Computed values

kalistrontite (potassium strontium sulfate) by r²SCAN, of the electrons alone, at long wavelengths => birefringence Δn 0.022, refractive index 1.576; vs experiment: refractive index = 1.569 (kalistrontite, at 589 nm)
2H-cuprous aluminate (P6_3/mmc) by r²SCAN0, of the electrons alone, at long wavelengths => birefringence Δn 0.269, refractive index 2.090